Simulation summary

Q: What does DFT (r2SCAN) give for half-Heusler GaLiSn (F4̄3m, No. 216)?
A: The bulk modulus is 48 GPa.